| Formula | Symmetry | Method | Mean distance from Pd to its 3 nearest neighbours [Å] | Mean distance from Pt to its 3 nearest neighbours [Å] |
|---|---|---|---|---|
| Pd<sub>3</sub>Pt<sub>5</sub>B<sub>4</sub> | Cm, no. 8 | r2SCAN | 2.172 | 2.127 |